DFT results

Crystal; Space group; Functional; Result
Pu₂YK₃O₉; C2; r2SCAN+U; "occupation n_5f per Pu atom 4.7; Pu 5f-band center vs. VBM (occupied states) -2.09 eV; occupation n_2p per O atom 4.6; O 2p-band center vs. VBM (occupied states) -2.36 eV"
Cd₂TlNaO₄; I4/mmm; r2SCAN; "occupation n_6s per Tl atom 0.9; Tl 6s-band center vs. VBM (occupied states) -5.31 eV; occupation n_6p per Tl atom 0.8; Tl 6p-band center vs. VBM (occupied states) -3.08 eV; occupation n_4d per Cd atom 9.9; Cd 4d-band center vs. VBM (occupied states) -6.92 eV"
VMnCs₂Se₄; Fddd; r2SCAN+rVV10; "occupation n_5p per Cs atom 6.0; Cs 5p-band center vs. VBM (occupied states) -8.65 eV; occupation n_3d per Mn atom 5.4; Mn 3d-band center vs. VBM (occupied states) -2.92 eV; occupation n_3d per V atom 3.8; V 3d-band center vs. VBM (occupied states) -2.38 eV"
VCoFrF₆; C2/m; r2SCAN+U; "occupation n_3d per Co atom 7.1; Co 3d-band center vs. VBM (occupied states) -2.90 eV; occupation n_3d per V atom 2.9; V 3d-band center vs. VBM (occupied states) -2.52 eV; occupation n_2p per F atom 5.7; F 2p-band center vs. VBM (occupied states) -4.99 eV"
In₄Au₂Ce; Pnma; r2SCAN; "occupation n_5d per Ce atom 2.2; occupied Ce 5d band center relative to the Fermi level -2.62 eV; occupation n_4f per Ce atom 1.2; occupied Ce 4f band center relative to the Fermi level -0.59 eV; occupation n_5d per Au atom 9.5; occupied Au 5d band center relative to the Fermi level -5.28 eV"
C₁₄H₁₅N₃O; P2₁; r2SCAN+rVV10; "occupation n_2p per N atom 3.7; N 2p-band center vs. VBM (occupied states) -4.33 eV"
Ba2CdRuO6; C2/m; r2SCAN; "occupation n_2p per O atom 5.1; occupied O 2p band center relative to the Fermi level -2.59 eV"
Zn₄Ni₁₅Cr; P4/mmm; r2SCAN; "occupation n_3d per Cr atom 5.1; occupied Cr 3d band center relative to the Fermi level -2.59 eV; occupation n_3d per Ni atom 8.9; occupied Ni 3d band center relative to the Fermi level -1.96 eV; occupation n_3d per Zn atom 10; occupied Zn 3d band center relative to the Fermi level -7.27 eV"
Ti₃Si₂; P4/mbm; r2SCAN; "occupation n_3d per Ti atom 3.0; occupied Ti 3d band center relative to the Fermi level -1.50 eV; occupation n_3p per Si atom 3.1; occupied Si 3p band center relative to the Fermi level -3.28 eV"
InRu₄Hf₅; P4/mmm; r2SCAN; "occupation n_5p per In atom 2.4; occupied In 5p band center relative to the Fermi level -2.95 eV"
Y3Cu6Sn5; Immm; r2SCAN; "occupation n_5p per Sn atom 3.2; occupied Sn 5p band center relative to the Fermi level -3.15 eV"
TlAuCs; P2₁/c; r2SCAN; "occupation n_6p per Tl atom 1.9; occupied Tl 6p band center relative to the Fermi level -2.15 eV"
RhSO₄F; P-1; r2SCAN; "occupation n_2p per F atom 5.5; F 2p-band center vs. VBM (occupied states) -4.87 eV"
Sr3Ca5Te8; R-3m; r2SCAN+rVV10; "occupation n_5s per Te atom 1.8; Te 5s-band center vs. VBM (occupied states) -9.95 eV; occupation n_5p per Te atom 5.4; Te 5p-band center vs. VBM (occupied states) -1.52 eV"
KTl₃C₄O₁₂; R32; r2SCAN; "occupation n_2p per C atom 1.4; occupied C 2p band center relative to the Fermi level -7.31 eV; occupation n_2p per O atom 4.7; occupied O 2p band center relative to the Fermi level -4.70 eV"
Y₂GdSbO₇; Cmcm; r2SCAN; "occupation n_5d per Gd atom 1.1; Gd 5d-band center vs. VBM (occupied states) -2.25 eV; occupation n_4f per Gd atom 7.1; Gd 4f-band center vs. VBM (occupied states) -2.54 eV; occupation n_4d per Y atom 1.2; Y 4d-band center vs. VBM (occupied states) -2.46 eV"
C₁₅H₆BrNO₃; P-1; r2SCAN+rVV10; "occupation n_2p per N atom 3.5; N 2p-band center vs. VBM (occupied states) -3.05 eV; occupation n_4p per Br atom 5.0; Br 4p-band center vs. VBM (occupied states) -2.34 eV"
Zn₆Sr₅; Cmmm; r2SCAN; "occupation n_3d per Zn atom 10; occupied Zn 3d band center relative to the Fermi level -7.35 eV"
C15H15NSe2; P-1; r2SCAN+rVV10; "occupation n_4p per Se atom 3.9; Se 4p-band center vs. VBM (occupied states) -1.90 eV"
CaLaMn2O6; P21/m; r2SCAN+U; "occupation n_2p per O atom 5.0; occupied O 2p band center relative to the Fermi level -3.62 eV"
P₂TeO₇; P-1; r2SCAN; "occupation n_2p per O atom 4.9; O 2p-band center vs. VBM (occupied states) -3.27 eV"
ScCoRuSi; F-43m; r2SCAN; "occupation n_3p per Si atom 2.9; occupied Si 3p band center relative to the Fermi level -4.51 eV"
NaCeIn2Br6; R3; r2SCAN+U; "occupation n_4p per Br atom 5.4; Br 4p-band center vs. VBM (occupied states) -2.34 eV"
Ga₄Sc₃; Immm; r2SCAN; "occupation n_3d per Sc atom 1.9; occupied Sc 3d band center relative to the Fermi level -1.62 eV; occupation n_4s per Ga atom 1.1; occupied Ga 4s band center relative to the Fermi level -7.04 eV; occupation n_4p per Ga atom 2.4; occupied Ga 4p band center relative to the Fermi level -3.06 eV"
InRbCl₂F₂; P4/mmm; r2SCAN+rVV10; "occupation n_3p per Cl atom 5.6; Cl 3p-band center vs. VBM (occupied states) -0.68 eV; occupation n_2p per F atom 5.6; F 2p-band center vs. VBM (occupied states) -2.50 eV"
HfNiRhZn; I-4m2; r2SCAN; "occupation n_3d per Zn atom 9.9; occupied Zn 3d band center relative to the Fermi level -7.41 eV"
C₈H₈Cl₂N₄Pd; P-1; r2SCAN+rVV10; "occupation n_4d per Pd atom 8.7; Pd 4d-band center vs. VBM (occupied states) -1.66 eV; occupation n_2p per C atom 2.7; C 2p-band center vs. VBM (occupied states) -5.42 eV; occupation n_2p per N atom 3.0; N 2p-band center vs. VBM (occupied states) -4.62 eV"
C₁₆H₁₈Cl₂O₂Sn; P-1; r2SCAN+rVV10; "occupation n_2p per C atom 2.8; C 2p-band center vs. VBM (occupied states) -4.78 eV; occupation n_2p per O atom 4.1; O 2p-band center vs. VBM (occupied states) -5.12 eV; occupation n_3p per Cl atom 5.5; Cl 3p-band center vs. VBM (occupied states) -2.41 eV"
Cs2NaNiCl6; P-3m1; r2SCAN+U+rVV10; "occupation n_5p per Cs atom 6.0; occupied Cs 5p band center relative to the Fermi level -6.16 eV; occupation n_3d per Ni atom 8.2; occupied Ni 3d band center relative to the Fermi level -3.37 eV; occupation n_3p per Cl atom 5.6; occupied Cl 3p band center relative to the Fermi level -1.55 eV"
CuAuSe3S; P21/m; r2SCAN; "occupation n_3p per S atom 4.7; S 3p-band center vs. VBM (occupied states) -3.61 eV"
RhMo₃Ti₄; Pmmm; r2SCAN; "occupation n_3d per Ti atom 2.8; occupied Ti 3d band center relative to the Fermi level -1.62 eV; occupation n_4d per Mo atom 5.5; occupied Mo 4d band center relative to the Fermi level -1.72 eV; occupation n_4d per Rh atom 8.3; occupied Rh 4d band center relative to the Fermi level -3.16 eV"
Ca2Pt4Ge3; Cmce; r2SCAN; "occupation n_5d per Pt atom 9.1; occupied Pt 5d band center relative to the Fermi level -3.78 eV; occupation n_4s per Ge atom 1.5; occupied Ge 4s band center relative to the Fermi level -9.31 eV; occupation n_4p per Ge atom 3.0; occupied Ge 4p band center relative to the Fermi level -4.15 eV"